{"formula": "CuAu-ordered GaAlAs₂", "sg": "P4̄m2, #115", "case": "substitutional Re impurity at the Al site, alloy with ordered site occupancies", "xc": "r²SCAN", "d_min(Re–As), q = -1 [Å]": 2.40, "rhenium displacement from the lattice site in the -1 charge state [Å]": 0.09}